First-principles data

Within DFT-r2SCAN, an AgCu$_2$Al(1 1 0) slab (P4mm, #99) (4.3-Å-thick slab) is found to have a work function of 4.60 eV.

a ScZn$_2$(10$\bar{1}$0) slab (P6$_3$/mmc, #194) (9.0-Å-thick slab) was studied in r2SCAN+rVV10, where its work function equals 3.52 eV.

a TaOsSb(1 1 0) slab (F$\bar{4}$3m, #216) (6.5-Å-thick slab) was studied in r2SCAN+SOC, where its work function equals 4.34 eV.

a MoPt$_3$(1 1 0) slab (Pmmm, #47) (6.8-Å-thick slab) was studied in MS-B86bl, where its work function equals 5.28 eV.

Within DFT-r2SCAN, a (100) film of V3C (about 8 Å thick) is found to have a work function of 4.41 eV.

a Ta$_3$V$_3$Rh$_2$(10$\bar{1}$0) slab (R32, #155) (10.0-Å-thick slab) was studied in optB88-vdW, where its work function equals 3.85 eV.

Within DFT-PBEsol, a Pt$_2$NiAl$_4$(10$\bar{1}$0) slab (R$\bar{3}$m, #166) (4.8-Å-thick slab) is found to have a work function of 4.49 eV.

a TaAu$_2$Cu(1 1 0) slab (P4/mmm, #123) (8.2-Å-thick slab) was studied in DFT-r2SCAN, where its work function equals 4.64 eV.